Calculated properties

When Nb on the Al site in MgAl₂O₄ spinel (space group Fd-3m) is calculated with r²SCAN with HSE06 band edges, the upper limit of the stable charge-state range is 2 e and the lowest stable charge state is -1 e. We ran DD-RSH-CAM on the Ag interstitial in wurtzite BeO (remark: a lower state may be missing; the carriers may be the host's own; a charge may not be stable; a further charge may be stable; this method missed its lab check) and found that its upper limit of the stable charge-state range is 3 e. We ran DD-RSH-CAM on vanadium on the Bi site in α-Bi₂Se₃ (remark: this method missed its lab check) and found that its upper limit of the stable charge-state range is 0.00 e and its lowest stable charge state is -1 e. When P on the Zn site in cubic ZnS is calculated with DD-RSH-CAM, the upper limit of the stable charge-state range is 3 e. We ran HSE06 on Bi on the Dy site in bixbyite Dy₂O₃ (Wyckoff 8a site, 6-fold coordinated by O, mean neighbour distance 2.28 Å) (remark: a further charge may be stable) and found that its upper limit of the stable charge-state range is 2 e and its lowest stable charge state is -2 e. We ran DD-RSH-CAM on Ni on the Al site in Al1 Ga1 Sb2 (space group P-4m2) (alloy with an ordered atomic arrangement) (remark: a further charge may be stable; this method missed its lab check) and found that its upper limit of the stable charge-state range is 0.00 e and its lowest stable charge state is -1 e. When La on the Al site in α-Al₂O₃ (space group R-3c) is calculated with DD-RSH-CAM (remark: a further charge may be stable), the upper limit of the stable charge-state range is 2 e. When Er on the Sc site in Al7 N8 Sc1 (space group Cm) (alloy with an ordered atomic arrangement) is calculated with DD-RSH-CAM (remark: a charge may not be stable; a further charge may be stable), the upper limit of the stable charge-state range is 1 e.